Task: estimate the PET-MAD, harmonic, on a structure that the potential relaxed and DFT didn't result for Ba3YWAs5 (space group P-1, triclinic).
Answer: lowest Γ-point optical phonon frequency from a machine-learned potential (negative if imaginary) 37 cm⁻¹, ω_max(Γ) (MLIP, no LO-TO splitting) 288 cm⁻¹, minimum phonon frequency over cell-doubling q-points with a machine-learned interatomic potential (negative values denote imaginary frequencies) 10 cm⁻¹, frequency of the most unstable phonon mode with a machine-learned interatomic potential (negative, or 0 if all modes are stable) 0 cm⁻¹, upper limit of the phonon spectrum predicted by an ML potential 293 cm⁻¹ and average phonon frequency from a machine-learning interatomic potential 125 cm⁻¹

Q: What does PET-OMat, harmonic, on a structure that the potential relaxed and DFT didn't give for CuZrO3 (copper zirconate) (space group P-1, triclinic)?
A: The lowest Γ-point optical phonon frequency from a machine-learned potential (negative if imaginary) is 17 cm⁻¹, the ω_max(Γ) (MLIP, no LO-TO splitting) is 702 cm⁻¹, the minimum phonon frequency over cell-doubling q-points with a machine-learned interatomic potential (negative values denote imaginary frequencies) is 9 cm⁻¹, the frequency of the most unstable phonon mode with a machine-learned interatomic potential (negative, or 0 if all modes are stable) is 0 cm⁻¹, the upper limit of the phonon spectrum predicted by an ML potential is 713 cm⁻¹ and the average phonon frequency from a machine-learning interatomic potential is 334 cm⁻¹.

Q: What does PET-MAD, harmonic, on a structure that the potential relaxed and DFT didn't give for SrCuIn5 (space group Cmmm)?
A: The lowest Γ-point optical phonon frequency from a machine-learned potential (negative if imaginary) is 21 cm⁻¹, the ω_max(Γ) (MLIP, no LO-TO splitting) is 215 cm⁻¹, the minimum phonon frequency over cell-doubling q-points with a machine-learned interatomic potential (negative values denote imaginary frequencies) is 11 cm⁻¹, the frequency of the most unstable phonon mode with a machine-learned interatomic potential (negative, or 0 if all modes are stable) is 0 cm⁻¹, the upper limit of the phonon spectrum predicted by an ML potential is 215 cm⁻¹ and the average phonon frequency from a machine-learning interatomic potential is 100 cm⁻¹.

Q: What does PET-OMat, harmonic, on a structure that the potential relaxed and DFT didn't give for MgVBe2 (space group Pmm2, orthorhombic)?
A: The lowest Γ-point optical phonon frequency from a machine-learned potential (negative if imaginary) is 22 cm⁻¹, the ω_max(Γ) (MLIP, no LO-TO splitting) is 781 cm⁻¹, the minimum phonon frequency over cell-doubling q-points with a machine-learned interatomic potential (negative values denote imaginary frequencies) is -61 cm⁻¹, the frequency of the most unstable phonon mode with a machine-learned interatomic potential (negative, or 0 if all modes are stable) is -61 cm⁻¹ and the upper limit of the phonon spectrum predicted by an ML potential is 781 cm⁻¹.

Q: What does PET-OMat, harmonic, on a structure that the potential relaxed and DFT didn't give for WNiRu (space group P-6m2, hexagonal)?
A: The lowest Γ-point optical phonon frequency from a machine-learned potential (negative if imaginary) is 52 cm⁻¹, the ω_max(Γ) (MLIP, no LO-TO splitting) is 245 cm⁻¹, the minimum phonon frequency over cell-doubling q-points with a machine-learned interatomic potential (negative values denote imaginary frequencies) is 28 cm⁻¹, the frequency of the most unstable phonon mode with a machine-learned interatomic potential (negative, or 0 if all modes are stable) is 0 cm⁻¹, the upper limit of the phonon spectrum predicted by an ML potential is 257 cm⁻¹ and the average phonon frequency from a machine-learning interatomic potential is 169 cm⁻¹.

Task: estimate the PET-OMat, harmonic, on a structure that the potential relaxed and DFT didn't result for BaLaSbO5 (space group P21/c).
Answer: lowest Γ-point optical phonon frequency from a machine-learned potential (negative if imaginary) 49 cm⁻¹, ω_max(Γ) (MLIP, no LO-TO splitting) 670 cm⁻¹, minimum phonon frequency over cell-doubling q-points with a machine-learned interatomic potential (negative values denote imaginary frequencies) 27 cm⁻¹, frequency of the most unstable phonon mode with a machine-learned interatomic potential (negative, or 0 if all modes are stable) 0 cm⁻¹, upper limit of the phonon spectrum predicted by an ML potential 681 cm⁻¹ and average phonon frequency from a machine-learning interatomic potential 290 cm⁻¹

Task: estimate the PET-MAD, harmonic, on a structure that the potential relaxed and DFT didn't result for Si3BP5 (space group Cm, monoclinic).
Answer: lowest Γ-point optical phonon frequency from a machine-learned potential (negative if imaginary) 11 cm⁻¹, ω_max(Γ) (MLIP, no LO-TO splitting) 766 cm⁻¹, minimum phonon frequency over cell-doubling q-points with a machine-learned interatomic potential (negative values denote imaginary frequencies) -17 cm⁻¹, frequency of the most unstable phonon mode with a machine-learned interatomic potential (negative, or 0 if all modes are stable) -17 cm⁻¹ and upper limit of the phonon spectrum predicted by an ML potential 766 cm⁻¹

Q: What does PET-MAD, harmonic, on a structure that the potential relaxed and DFT didn't give for PdSe (space group R-3m)?
A: The lowest Γ-point optical phonon frequency from a machine-learned potential (negative if imaginary) is 96 cm⁻¹, the ω_max(Γ) (MLIP, no LO-TO splitting) is 221 cm⁻¹, the minimum phonon frequency over cell-doubling q-points with a machine-learned interatomic potential (negative values denote imaginary frequencies) is 29 cm⁻¹, the frequency of the most unstable phonon mode with a machine-learned interatomic potential (negative, or 0 if all modes are stable) is 0 cm⁻¹, the upper limit of the phonon spectrum predicted by an ML potential is 223 cm⁻¹ and the average phonon frequency from a machine-learning interatomic potential is 138 cm⁻¹.

Q: What does PET-MAD, harmonic, on a structure that the potential relaxed and DFT didn't give for SrInNO4 (space group Cmcm)?
A: The lowest Γ-point optical phonon frequency from a machine-learned potential (negative if imaginary) is -25 cm⁻¹, the ω_max(Γ) (MLIP, no LO-TO splitting) is 1382 cm⁻¹, the minimum phonon frequency over cell-doubling q-points with a machine-learned interatomic potential (negative values denote imaginary frequencies) is -24 cm⁻¹, the frequency of the most unstable phonon mode with a machine-learned interatomic potential (negative, or 0 if all modes are stable) is -25 cm⁻¹ and the upper limit of the phonon spectrum predicted by an ML potential is 1392 cm⁻¹.

Q: What does PET-MAD, harmonic, on a structure that the potential relaxed and DFT didn't give for La2SnO5 (space group C2/m, monoclinic)?
A: The lowest Γ-point optical phonon frequency from a machine-learned potential (negative if imaginary) is 95 cm⁻¹, the ω_max(Γ) (MLIP, no LO-TO splitting) is 608 cm⁻¹, the minimum phonon frequency over cell-doubling q-points with a machine-learned interatomic potential (negative values denote imaginary frequencies) is 45 cm⁻¹, the frequency of the most unstable phonon mode with a machine-learned interatomic potential (negative, or 0 if all modes are stable) is 0 cm⁻¹, the upper limit of the phonon spectrum predicted by an ML potential is 622 cm⁻¹ and the average phonon frequency from a machine-learning interatomic potential is 295 cm⁻¹.

Task: estimate the PET-MAD, harmonic, on a structure that the potential relaxed and DFT didn't result for Zr3BN5 (space group Pbam, orthorhombic).
Answer: lowest Γ-point optical phonon frequency from a machine-learned potential (negative if imaginary) 24 cm⁻¹, ω_max(Γ) (MLIP, no LO-TO splitting) 1093 cm⁻¹, minimum phonon frequency over cell-doubling q-points with a machine-learned interatomic potential (negative values denote imaginary frequencies) 46 cm⁻¹, frequency of the most unstable phonon mode with a machine-learned interatomic potential (negative, or 0 if all modes are stable) 0 cm⁻¹, upper limit of the phonon spectrum predicted by an ML potential 1106 cm⁻¹ and average phonon frequency from a machine-learning interatomic potential 442 cm⁻¹

Q: What does PET-OMat, harmonic, on a structure that the potential relaxed and DFT didn't give for LaFe4Si2 (space group P6_3/mmc, hexagonal)?
A: The lowest Γ-point optical phonon frequency from a machine-learned potential (negative if imaginary) is 63 cm⁻¹, the ω_max(Γ) (MLIP, no LO-TO splitting) is 336 cm⁻¹, the minimum phonon frequency over cell-doubling q-points with a machine-learned interatomic potential (negative values denote imaginary frequencies) is 34 cm⁻¹, the frequency of the most unstable phonon mode with a machine-learned interatomic potential (negative, or 0 if all modes are stable) is 0 cm⁻¹, the upper limit of the phonon spectrum predicted by an ML potential is 345 cm⁻¹ and the average phonon frequency from a machine-learning interatomic potential is 218 cm⁻¹.

Q: What does PET-MAD, harmonic, on a structure that the potential relaxed and DFT didn't give for InBS3 (space group P61)?
A: The lowest Γ-point optical phonon frequency from a machine-learned potential (negative if imaginary) is 50 cm⁻¹, the ω_max(Γ) (MLIP, no LO-TO splitting) is 726 cm⁻¹, the minimum phonon frequency over cell-doubling q-points with a machine-learned interatomic potential (negative values denote imaginary frequencies) is 29 cm⁻¹, the frequency of the most unstable phonon mode with a machine-learned interatomic potential (negative, or 0 if all modes are stable) is 0 cm⁻¹, the upper limit of the phonon spectrum predicted by an ML potential is 744 cm⁻¹ and the average phonon frequency from a machine-learning interatomic potential is 307 cm⁻¹.

Q: What does PET-OMat, harmonic, on a structure that the potential relaxed and DFT didn't give for RhNb2O7 (space group P2_1/c, monoclinic)?
A: The lowest Γ-point optical phonon frequency from a machine-learned potential (negative if imaginary) is 25 cm⁻¹, the ω_max(Γ) (MLIP, no LO-TO splitting) is 910 cm⁻¹, the minimum phonon frequency over cell-doubling q-points with a machine-learned interatomic potential (negative values denote imaginary frequencies) is 12 cm⁻¹, the frequency of the most unstable phonon mode with a machine-learned interatomic potential (negative, or 0 if all modes are stable) is 0 cm⁻¹, the upper limit of the phonon spectrum predicted by an ML potential is 947 cm⁻¹ and the average phonon frequency from a machine-learning interatomic potential is 370 cm⁻¹.

Task: estimate the PET-MAD, harmonic, on a structure that the potential relaxed and DFT didn't result for WCuSi (space group C2/m, monoclinic).
Answer: lowest Γ-point optical phonon frequency from a machine-learned potential (negative if imaginary) 18 cm⁻¹, ω_max(Γ) (MLIP, no LO-TO splitting) 386 cm⁻¹, minimum phonon frequency over cell-doubling q-points with a machine-learned interatomic potential (negative values denote imaginary frequencies) 8 cm⁻¹, frequency of the most unstable phonon mode with a machine-learned interatomic potential (negative, or 0 if all modes are stable) 0 cm⁻¹, upper limit of the phonon spectrum predicted by an ML potential 387 cm⁻¹ and average phonon frequency from a machine-learning interatomic potential 210 cm⁻¹

Task: estimate the PET-MAD, harmonic, on a structure that the potential relaxed and DFT didn't result for Zr3MoN6 (space group P2_1/m, monoclinic).
Answer: lowest Γ-point optical phonon frequency from a machine-learned potential (negative if imaginary) -69 cm⁻¹, ω_max(Γ) (MLIP, no LO-TO splitting) 928 cm⁻¹, minimum phonon frequency over cell-doubling q-points with a machine-learned interatomic potential (negative values denote imaginary frequencies) -53 cm⁻¹, frequency of the most unstable phonon mode with a machine-learned interatomic potential (negative, or 0 if all modes are stable) -69 cm⁻¹ and upper limit of the phonon spectrum predicted by an ML potential 942 cm⁻¹

Task: estimate the PET-MAD, harmonic, on a structure that the potential relaxed and DFT didn't result for SrSnO (space group C2/m, monoclinic).
Answer: lowest Γ-point optical phonon frequency from a machine-learned potential (negative if imaginary) 11 cm⁻¹, ω_max(Γ) (MLIP, no LO-TO splitting) 423 cm⁻¹, minimum phonon frequency over cell-doubling q-points with a machine-learned interatomic potential (negative values denote imaginary frequencies) 6 cm⁻¹, frequency of the most unstable phonon mode with a machine-learned interatomic potential (negative, or 0 if all modes are stable) 0 cm⁻¹, upper limit of the phonon spectrum predicted by an ML potential 471 cm⁻¹ and average phonon frequency from a machine-learning interatomic potential 186 cm⁻¹

Task: estimate the PET-MAD, harmonic, on a structure that the potential relaxed and DFT didn't result for HfNiAs2 (space group Pbam, orthorhombic).
Answer: lowest Γ-point optical phonon frequency from a machine-learned potential (negative if imaginary) 39 cm⁻¹, ω_max(Γ) (MLIP, no LO-TO splitting) 245 cm⁻¹, minimum phonon frequency over cell-doubling q-points with a machine-learned interatomic potential (negative values denote imaginary frequencies) 21 cm⁻¹, frequency of the most unstable phonon mode with a machine-learned interatomic potential (negative, or 0 if all modes are stable) 0 cm⁻¹, upper limit of the phonon spectrum predicted by an ML potential 245 cm⁻¹ and average phonon frequency from a machine-learning interatomic potential 161 cm⁻¹

Task: estimate the a learned potential, harmonic, on a structure that the potential relaxed and DFT didn't result for ZnBe2Si3N6 (space group Cm).
Answer: lowest Γ-point optical phonon frequency from a machine-learned potential (negative if imaginary) 207 cm⁻¹, ω_max(Γ) (MLIP, no LO-TO splitting) 1006 cm⁻¹, minimum phonon frequency over cell-doubling q-points with a machine-learned interatomic potential (negative values denote imaginary frequencies) 145 cm⁻¹, frequency of the most unstable phonon mode with a machine-learned interatomic potential (negative, or 0 if all modes are stable) 0 cm⁻¹, upper limit of the phonon spectrum predicted by an ML potential 1153 cm⁻¹ and average phonon frequency from a machine-learning interatomic potential 585 cm⁻¹

Q: What does PET-OMat, harmonic, on a structure that the potential relaxed and DFT didn't give for Y2IrO5 (space group C2/m, monoclinic)?
A: The lowest Γ-point optical phonon frequency from a machine-learned potential (negative if imaginary) is 104 cm⁻¹, the ω_max(Γ) (MLIP, no LO-TO splitting) is 683 cm⁻¹, the minimum phonon frequency over cell-doubling q-points with a machine-learned interatomic potential (negative values denote imaginary frequencies) is 45 cm⁻¹, the frequency of the most unstable phonon mode with a machine-learned interatomic potential (negative, or 0 if all modes are stable) is 0 cm⁻¹, the upper limit of the phonon spectrum predicted by an ML potential is 683 cm⁻¹ and the average phonon frequency from a machine-learning interatomic potential is 331 cm⁻¹.

Task: estimate the PET-MAD, harmonic, on a structure that the potential relaxed and DFT didn't result for In2Al (space group P4/nmm, tetragonal).
Answer: lowest Γ-point optical phonon frequency from a machine-learned potential (negative if imaginary) -4 cm⁻¹, ω_max(Γ) (MLIP, no LO-TO splitting) 329 cm⁻¹, minimum phonon frequency over cell-doubling q-points with a machine-learned interatomic potential (negative values denote imaginary frequencies) -5 cm⁻¹ and upper limit of the phonon spectrum predicted by an ML potential 335 cm⁻¹

Q: What does PET-OMat, harmonic, on a structure that the potential relaxed and DFT didn't give for Mg2IrO4 (space group C2/m, monoclinic)?
A: The lowest Γ-point optical phonon frequency from a machine-learned potential (negative if imaginary) is 21 cm⁻¹, the ω_max(Γ) (MLIP, no LO-TO splitting) is 743 cm⁻¹, the minimum phonon frequency over cell-doubling q-points with a machine-learned interatomic potential (negative values denote imaginary frequencies) is 8 cm⁻¹, the frequency of the most unstable phonon mode with a machine-learned interatomic potential (negative, or 0 if all modes are stable) is 0 cm⁻¹, the upper limit of the phonon spectrum predicted by an ML potential is 743 cm⁻¹ and the average phonon frequency from a machine-learning interatomic potential is 383 cm⁻¹.

Q: What does PET-MAD, harmonic, on a structure that the potential relaxed and DFT didn't give for SnSi2O5 (space group C2)?
A: The lowest Γ-point optical phonon frequency from a machine-learned potential (negative if imaginary) is 17 cm⁻¹, the ω_max(Γ) (MLIP, no LO-TO splitting) is 1198 cm⁻¹, the minimum phonon frequency over cell-doubling q-points with a machine-learned interatomic potential (negative values denote imaginary frequencies) is 7 cm⁻¹, the frequency of the most unstable phonon mode with a machine-learned interatomic potential (negative, or 0 if all modes are stable) is 0 cm⁻¹, the upper limit of the phonon spectrum predicted by an ML potential is 1198 cm⁻¹ and the average phonon frequency from a machine-learning interatomic potential is 467 cm⁻¹.

Q: What does PET-MAD, harmonic, on a structure that the potential relaxed and DFT didn't give for Y2C3Sb (space group C2/m, monoclinic)?
A: The lowest Γ-point optical phonon frequency from a machine-learned potential (negative if imaginary) is 27 cm⁻¹, the ω_max(Γ) (MLIP, no LO-TO splitting) is 1635 cm⁻¹, the minimum phonon frequency over cell-doubling q-points with a machine-learned interatomic potential (negative values denote imaginary frequencies) is -27 cm⁻¹, the frequency of the most unstable phonon mode with a machine-learned interatomic potential (negative, or 0 if all modes are stable) is -27 cm⁻¹ and the upper limit of the phonon spectrum predicted by an ML potential is 1635 cm⁻¹.